{"formula": "HCl adsorbed on hydroxylated monoclinic HfO2(001) with 7.6 × 10¹⁴ bridging OH per cm²", "case": "adsorbed as the whole molecule, 0.95 per square nanometre", "xc": "r²SCAN+rVV10", "remark": "at best metastable, as a reacted form is lower in r2SCAN+rVV10", "deformation energy of the surface [eV]": 0.10, "deformation energy of the adsorbate [eV]": 0.05, "interaction energy of the deformed adsorbate and surface [eV]": -0.55, "nonlocal dispersion term of the adsorption energy [eV]": -0.15, "zero-point energy change on adsorption [eV]": 0.06, "highest harmonic wavenumber of the adsorbate [cm-1]": 2170}
{"formula": "Ga(NMe2)3 adsorbed on bare wurtzite ZnO(10-10)", "case": "adsorbed as the whole molecule, 0.75 per square nanometre", "xc": "r²SCAN+rVV10", "deformation energy of the surface [eV]": 1.06, "deformation energy of the adsorbate [eV]": 1.38, "interaction energy of the deformed adsorbate and surface [eV]": -5.90, "nonlocal dispersion term of the adsorption energy [eV]": -0.83}
{"formula": "Si0.5Ge0.5(100)-(2×1) with H-capped dimers (one H per dimer atom) and adsorbed RuO4", "case": "adsorbed as the whole molecule, 0.82 per square nanometre", "xc": "r²SCAN+rVV10", "remark": "the gap nearly closes, so it's sensitive to the cell and method; one random arrangement of the alloy; at best metastable, as a reacted form is lower in r2SCAN+rVV10; a bond of the surface opens", "deformation energy of the surface [eV]": 2.20, "deformation energy of the adsorbate [eV]": 3.24, "interaction energy of the deformed adsorbate and surface [eV]": -8.71, "nonlocal dispersion term of the adsorption energy [eV]": -0.27, "zero-point energy change on adsorption [eV]": 0.02, "highest harmonic wavenumber of the adsorbate [cm-1]": 969}
{"formula": "NF3 adsorbed on bare anatase TiO2(101)", "case": "coverage 0.86 per nm², intact", "xc": "r²SCAN+rVV10", "remark": "at best metastable, as a reacted form is lower in r2SCAN+rVV10", "deformation energy of the surface [eV]": 0.02, "deformation energy of the adsorbate [eV]": 0.02, "interaction energy of the deformed adsorbate and surface [eV]": -0.48, "nonlocal dispersion term of the adsorption energy [eV]": -0.19, "zero-point energy change on adsorption [eV]": 0.04, "highest harmonic wavenumber of the adsorbate [cm-1]": 1079}
{"formula": "adsorbed ZrCl4 on amorphous SiO2 at an OH coverage of 4.1 groups per nm²", "case": "adsorbed as the whole molecule, 0.69 per square nanometre", "xc": "r²SCAN+rVV10", "remark": "distant slab atoms move, so it may depend on the cell's size; one small patch, and a learned potential made the glass; the surface is metastable, as it has a lower form", "deformation energy of the surface [eV]": 0.54, "deformation energy of the adsorbate [eV]": 0.92, "interaction energy of the deformed adsorbate and surface [eV]": -2.74, "nonlocal dispersion term of the adsorption energy [eV]": -0.44, "zero-point energy change on adsorption [eV]": 0.02, "highest harmonic wavenumber of the adsorbate [cm-1]": 400}
{"formula": "atomic O adsorbed on a free monolayer of h-BN", "case": "at an adsorbate coverage of 0.74 per square nanometre", "xc": "r²SCAN+rVV10", "deformation energy of the surface [eV]": 1.04, "interaction energy of the deformed adsorbate and surface [eV]": -2.65, "nonlocal dispersion term of the adsorption energy [eV]": -0.07, "zero-point energy change on adsorption [eV]": 0.10, "highest harmonic wavenumber of the adsorbate [cm-1]": 1167}
{"formula": "Cl adatom on clean Pd(111)", "case": "at an adsorbate coverage of 0.95 per square nanometre", "xc": "r²SCAN+rVV10", "deformation energy of the surface [eV]": 0.11, "interaction energy of the deformed adsorbate and surface [eV]": -3.56, "nonlocal dispersion term of the adsorption energy [eV]": -0.20, "zero-point energy change on adsorption [eV]": 0.03, "highest harmonic wavenumber of the adsorbate [cm-1]": 253}
{"formula": "Hf(NEtMe)4 adsorbed on bare CoSi2(111), ending in a Si-Co-Si trilayer", "case": "adsorbed as the whole molecule, 0.91 per square nanometre", "xc": "r²SCAN+rVV10", "deformation energy of the surface [eV]": 0.27, "deformation energy of the adsorbate [eV]": 3.59, "interaction energy of the deformed adsorbate and surface [eV]": -7.39, "nonlocal dispersion term of the adsorption energy [eV]": -1.48}
{"formula": "(2,4-dimethylpentadienyl)(ethylcyclopentadienyl)ruthenium adsorbed on TiN(111), with a full layer of O in the places of the next N, and H on one O in three", "case": "adsorbed as the whole molecule, 1.08 per square nanometre", "xc": "r²SCAN+rVV10", "remark": "an idealized termination", "deformation energy of the surface [eV]": 0.03, "deformation energy of the adsorbate [eV]": 0.05, "interaction energy of the deformed adsorbate and surface [eV]": -1.29, "nonlocal dispersion term of the adsorption energy [eV]": -0.78}
{"formula": "SiH2(NHtBu)2 adsorbed on fluorinated monoclinic ZrO2(-111), with 18.0 F per nm²", "case": "adsorbed as the whole molecule, 0.75 per square nanometre", "xc": "r²SCAN+rVV10", "remark": "the surface is metastable, as it has a lower form; a bond of the surface opens", "deformation energy of the surface [eV]": 0.34, "deformation energy of the adsorbate [eV]": 0.32, "interaction energy of the deformed adsorbate and surface [eV]": -1.75, "nonlocal dispersion term of the adsorption energy [eV]": -0.64}
{"formula": "GaCl3 on the (111) face of fluorinated bixbyite In2O3 with 10.1 F/nm²", "case": "adsorbed as the whole molecule, 0.56 per square nanometre", "xc": "r²SCAN+rVV10", "remark": "one of several forms of this termination; a bond of the surface opens", "deformation energy of the surface [eV]": 0.97, "deformation energy of the adsorbate [eV]": 0.61, "interaction energy of the deformed adsorbate and surface [eV]": -3.75, "nonlocal dispersion term of the adsorption energy [eV]": -0.37, "zero-point energy change on adsorption [eV]": 0.04, "highest harmonic wavenumber of the adsorbate [cm-1]": 537}
{"formula": "H2 adsorption on Si(100)-2×1 with a single H on each atom of every dimer", "case": "adsorbed as the whole molecule, 0.85 per square nanometre", "xc": "r²SCAN+rVV10", "deformation energy of the surface [eV]": 0.00, "deformation energy of the adsorbate [eV]": 0.00, "interaction energy of the deformed adsorbate and surface [eV]": -0.04, "nonlocal dispersion term of the adsorption energy [eV]": -0.04, "zero-point energy change on adsorption [eV]": 0.04, "highest harmonic wavenumber of the adsorbate [cm-1]": 4394}
{"formula": "atomic Cl adsorbed on fluorinated α-Al2O3(0001), with 15.3 bridging F per nm²", "case": "at an adsorbate coverage of 0.73 per square nanometre", "xc": "r²SCAN+rVV10", "deformation energy of the surface [eV]": 0.00, "interaction energy of the deformed adsorbate and surface [eV]": -0.14, "nonlocal dispersion term of the adsorption energy [eV]": -0.09, "zero-point energy change on adsorption [eV]": 0.01}
{"formula": "Zr(NMe2)4 adsorbed on bare RuAl(110)", "case": "adsorbed as the whole molecule, 1.00 per square nanometre", "xc": "r²SCAN+rVV10", "deformation energy of the surface [eV]": 0.46, "deformation energy of the adsorbate [eV]": 1.24, "interaction energy of the deformed adsorbate and surface [eV]": -5.08, "nonlocal dispersion term of the adsorption energy [eV]": -1.21}
{"formula": "acetylacetone (enol) adsorbed on Ge(100)-(2×1), with one H on each dimer atom", "case": "adsorbed as the whole molecule, 0.78 per square nanometre", "xc": "r²SCAN+rVV10", "deformation energy of the surface [eV]": 0.04, "deformation energy of the adsorbate [eV]": 0.01, "interaction energy of the deformed adsorbate and surface [eV]": -0.51, "nonlocal dispersion term of the adsorption energy [eV]": -0.39}
{"formula": "ZnEt2 adsorbed on amorphous InGaZnO4 with 6.9 OH per nm²", "case": "adsorbed as the whole molecule, 0.43 per square nanometre", "xc": "r²SCAN+rVV10", "remark": "one small patch, and a learned potential made the glass; the surface is metastable, as it has a lower form", "deformation energy of the surface [eV]": 0.11, "deformation energy of the adsorbate [eV]": 0.24, "interaction energy of the deformed adsorbate and surface [eV]": -1.64, "nonlocal dispersion term of the adsorption energy [eV]": -0.51}